Computed values

We ran PBEsol on r²SCAN+rVV10 geometries on an m-HfO2 (010) slab in vacuum (P21/c, 6 cation layers) (2 HCl(ads) per side per cell, cell area 26 Å²) (remark: not checked against measurements) and found that its surface formation energy (mean of both faces, relative to the crystal and free HCl at 0 K) is -0.16 J/m², its E − E_ref (ref.: bulk monoclinic P21/c with isolated HCl at 0 K) is -42.8 meV per cation and its average adsorption energy E_ads per HCl molecule, referenced to the clean slab (negative if favourable) is -1.344 eV.
When an m-ZrO2 (010) slab in vacuum (P21/c, 3 cation layers) (clean surface) is calculated with r²SCAN on r²SCAN+rVV10 geometries (remark: not checked against measurements; it may have no barrier to the lower form; only metastable), the surface formation energy (mean of both faces) is 2.05 J/m², the relative energy with the bulk monoclinic (P21/c) phase set to zero is 1141.2 meV per cation and the magnitude of the vacuum-level step across the film is 0.00 eV.
When an m-Hf0.5Zr0.5O2 (010) slab in vacuum (P21/c, 6 cation layers) (alternating planes of hafnium and zirconium, lateral lattice allowed to relax, areas as originally cut, pristine surfaces) is calculated with one-shot HSE06 on r²SCAN+rVV10 orbitals and geometries (remark: not checked against measurements), the surface formation energy (mean of both faces) is 1.30 J/m² and the relative energy with the bulk monoclinic (P21/c) phase set to zero is 360.7 meV per cation.